First-principles data

When a parallel bilayer of InSe in AbbA AbbA stacking (layers pressed together at 2 GPa, registry given from bottom to top, anions as capital letters) is calculated with r2SCAN+rVV10 (remark: not checked against measurements), the energy (enthalpy) relative to AbbA BccB stacking is 211.77 meV per unit cell and the spacing of the atomic planes bounding the van der Waals gap is 3.532 angstrom.